We ran r²SCAN on V$_{2}$Ca$_{2}$O$_{7}$ [C2/m] and found that its quadrupole coupling size (V) is 5.56 MHz and its highest NQR line (V) is 1.18 MHz.

When TiCuTe$_{2}$ [P2$_{1}$/m] is calculated with r²SCAN, the magnetisation is 0.13 T and the spin polarisation at Fermi level is 89 %.

We ran r²SCAN on PdNi$_{3}$Mg$_{4}$ [R$\bar{3}$m] and found that its reflectance (450 nm) is 50 %, its reflectance (550 nm) is 54 %, its reflectance (633 nm) is 62 % and its reflectance (650 nm) is 63 %.

We ran r²SCAN on SnGaMg [I4mm] and found that its colour CIELAB (L*) is 95, its colour CIELAB (a*) is -1, its colour CIELAB (b*) is 0.00 and its colour CIELAB (C*) is 1.